{"formula": "Mg on α-Ga2O3(0001)", "xc": "DFT (r2SCAN)", "interfacial energy σ [J/m2]": -5.17}